- Cd3RhCrO6 (R-3c): DFT (r2SCAN) maximum local spin moment 2.850 μB